[RPBE on rescaled r²SCAN geometries] Ir (space group Fm-3m), free-standing 1.78 nm thick (111) film, 8 atomic layers, with 7.8 H atoms/nm² adsorbed in an ordered layer on the top face, 300 K, current along [10-1] (remark: not checked against measurements): ballistic conductance per width (Fermi level shifted by -0.2 eV) = 34.0 G₀/nm, ballistic conductance per width (Fermi level shifted by -0.1 eV) = 33.1 G₀/nm, ballistic conductance per width (Fermi level shifted by +0.1 eV) = 31.7 G₀/nm, ballistic conductance per width (Fermi level shifted by +0.2 eV) = 33.6 G₀/nm
[r²SCAN] RuAl (space group Pm-3m), suspended (111)-oriented film, 1.81 nm in thickness,, 21 atomic planes, both outermost planes Al, [10-1] transport at 300 K (remark: not checked against measurements): ballistic conductance per width (Fermi level shifted by -0.2 eV) = 21.3 G₀/nm, ballistic conductance per width (Fermi level shifted by -0.1 eV) = 20.3 G₀/nm, ballistic conductance per width (Fermi level shifted by +0.1 eV) = 17.9 G₀/nm, ballistic conductance per width (Fermi level shifted by +0.2 eV) = 15.9 G₀/nm